Within r2SCAN, Mg on Si's site next to interstitial H in 4H-SiC in P63mc (in its lowest form at each charge) (remark: not checked against measurements) is found to have a lowest principal value of the defect elastic dipole, q = +1, Fermi energy at the valence-band maximum (expansion positive) of 7.9 eV, a middle principal elastic dipole moment at charge +1, Fermi level at VBM (sign convention: positive expands the crystal) of 15.0 eV and a P_1 in the +1 charge state for E_F = E_v (elastic dipole principal values ordered P_1 ≥ P_2 ≥ P_3, positive for dilatation of the crystal) of 15.8 eV.

The Li interstitial neighboring La incorporated on the Hf sublattice (Li_{i}–La_{Hf}) in monoclinic HfO2 in P2_1/c, No. 14 (energetically preferred configuration in each charge state) was studied in DD-r2SCAN (remark: not checked against measurements), where its minimum principal component of the elastic dipole tensor for q = 0 (positive = expansive) equals 19.0 eV, its middle principal value of the elastic dipole tensor P_ij at q = 0 (positive = expands the crystal) equals 22.3 eV and its highest principal component of the elastic dipole tensor, P_max (charge state 0, positive for expansion of the host) equals 31.5 eV.

Zr on Si's site next to interstitial O in alpha-quartz SiO2 in P3221 (in its lowest form at each charge) was studied in HSE06 (remark: depends on the cell's size; not checked against measurements), where its lowest principal value of the defect elastic dipole, q = -2, Fermi energy at the valence-band maximum (expansion positive) equals 0.1 eV, its middle principal elastic dipole moment at charge -2, Fermi level at VBM (sign convention: positive expands the crystal) equals 9.0 eV and its P_1 in the -2 charge state for E_F = E_v (elastic dipole principal values ordered P_1 ≥ P_2 ≥ P_3, positive for dilatation of the crystal) equals 17.0 eV.

The Ga interstitial (Ga_{i}) in CaF2 in Fm-3m, No. 225 (at the energy minimum of the migration path) was studied in r2SCAN (remark: depends on the cell's size; not checked against measurements), where its lowest principal value of the defect elastic dipole, q = +3, Fermi energy at the valence-band maximum (expansion positive) equals 12.1 eV, its middle principal elastic dipole moment at charge +3, Fermi level at VBM (sign convention: positive expands the crystal) equals 18.9 eV and its P_1 in the +3 charge state for E_F = E_v (elastic dipole principal values ordered P_1 ≥ P_2 ≥ P_3, positive for dilatation of the crystal) equals 21.1 eV.

The H interstitial neighboring Zr incorporated on the Al sublattice (H_{i}–Zr_{Al}) in alpha-Al2O3 in R-3c, No. 167 (energetically preferred configuration in each charge state) was studied in HSE06 (remark: not checked against measurements), where its minimum principal component of the elastic dipole tensor for q = 0 (positive = expansive) equals 13.9 eV, its middle principal value of the elastic dipole tensor P_ij at q = 0 (positive = expands the crystal) equals 25.1 eV and its highest principal component of the elastic dipole tensor, P_max (charge state 0, positive for expansion of the host) equals 25.1 eV.

The H interstitial neighboring Ta incorporated on the Zr sublattice (H_{i}–Ta_{Zr}) in monoclinic ZrO2 (energetically preferred configuration in each charge state) was studied in r2SCAN (remark: not checked against measurements), where its minimum principal component of the elastic dipole tensor for q = 0 (positive = expansive) equals -6.1 eV, its middle principal value of the elastic dipole tensor P_ij at q = 0 (positive = expands the crystal) equals -2.2 eV and its highest principal component of the elastic dipole tensor, P_max (charge state 0, positive for expansion of the host) equals -1.4 eV.

Within HSE06, Sn incorporated on the Ga sublattice neighboring Li incorporated on the Ga sublattice (SnGa–LiGa) in wurtzite GaN in P6_3mc, No. 186 (energetically preferred configuration in each charge state) (remark: not checked against measurements) is found to have a lowest principal value of the defect elastic dipole, q = -1, Fermi energy at the valence-band maximum (expansion positive) of 7.5 eV, a middle principal elastic dipole moment at charge -1, Fermi level at VBM (sign convention: positive expands the crystal) of 8.6 eV and a P_1 in the -1 charge state for E_F = E_v (elastic dipole principal values ordered P_1 ≥ P_2 ≥ P_3, positive for dilatation of the crystal) of 9.1 eV.

Within HSE06, N incorporated on the P sublattice neighboring Cd incorporated on the Ga sublattice (NP–CdGa) in zinc blende GaP (energetically preferred configuration in each charge state) (remark: not checked against measurements) is found to have a lowest principal value of the defect elastic dipole, q = -1, Fermi energy at the valence-band maximum (expansion positive) of -8.0 eV, a middle principal elastic dipole moment at charge -1, Fermi level at VBM (sign convention: positive expands the crystal) of -8.0 eV and a P_1 in the -1 charge state for E_F = E_v (elastic dipole principal values ordered P_1 ≥ P_2 ≥ P_3, positive for dilatation of the crystal) of -5.0 eV.

Within PBEsol, a B vacancy neighboring Ca incorporated on the B sublattice (VB–CaB) in BN in F-43m, No. 216 (at the energy minimum of the migration path) (remark: not checked against measurements) is found to have a lowest principal value of the defect elastic dipole, q = -4, Fermi energy at the valence-band maximum (expansion positive) of 25.7 eV, a middle principal elastic dipole moment at charge -4, Fermi level at VBM (sign convention: positive expands the crystal) of 53.9 eV and a P_1 in the -4 charge state for E_F = E_v (elastic dipole principal values ordered P_1 ≥ P_2 ≥ P_3, positive for dilatation of the crystal) of 60.6 eV.

Sn incorporated on the Ga sublattice neighboring Ca incorporated on the Ga sublattice (SnGa–CaGa) in monoclinic Ga2O3 (energetically preferred configuration in each charge state) was studied in HSE06 (remark: the supercell may bias an open shell's anisotropy; not checked against measurements), where its lowest principal value of the defect elastic dipole, q = +1, Fermi energy at the valence-band maximum (expansion positive) equals 17.5 eV, its middle principal elastic dipole moment at charge +1, Fermi level at VBM (sign convention: positive expands the crystal) equals 22.0 eV and its P_1 in the +1 charge state for E_F = E_v (elastic dipole principal values ordered P_1 ≥ P_2 ≥ P_3, positive for dilatation of the crystal) equals 25.7 eV.

Mg incorporated on the Al sublattice neighboring Mg incorporated on the Al sublattice (MgAl–MgAl) in wurtzite AlN in P6_3mc, No. 186 (energetically preferred configuration in each charge state) was studied in HSE06 (remark: not checked against measurements), where its lowest principal value of the defect elastic dipole, q = +1, Fermi energy at the valence-band maximum (expansion positive) equals 10.3 eV, its middle principal elastic dipole moment at charge +1, Fermi level at VBM (sign convention: positive expands the crystal) equals 14.7 eV and its P_1 in the +1 charge state for E_F = E_v (elastic dipole principal values ordered P_1 ≥ P_2 ≥ P_3, positive for dilatation of the crystal) equals 19.0 eV.

Interstitial H in ZrSiO4 in I41/amd (in the lowest form on its migration path) was studied in HSE06 (remark: not checked against measurements), where its lowest principal value of the defect elastic dipole, q = -1, Fermi energy at the valence-band maximum (expansion positive) equals -2.6 eV, its middle principal elastic dipole moment at charge -1, Fermi level at VBM (sign convention: positive expands the crystal) equals 4.4 eV and its P_1 in the -1 charge state for E_F = E_v (elastic dipole principal values ordered P_1 ≥ P_2 ≥ P_3, positive for dilatation of the crystal) equals 13.4 eV.